DFT results

| Compound | Space group | Functional | PDOS(EF) of yttrium 4d orbitals per eV per atom of Y | PDOS(EF) of palladium 4d orbitals per eV per atom of Pd | PDOS(EF) of indium 5s orbitals per eV per atom of In | PDOS(EF) of indium 5p orbitals per eV per atom of In | PDOS(EF) of silicon 3p orbitals per eV per atom of Si |
|---|---|---|---|---|---|---|---|
| Y2Pd4InSi3 (yttrium palladium indium silicide) | P-4m2, no. 115 | r2SCAN | 0.72 | 0.27 | 0.042 | 0.31 | 0.44 |